Within GGA-PBEsol, hexagonal BaInSn4 (P6/mmm) is found to have a magnetic moment of 0.0 μ_B/atom.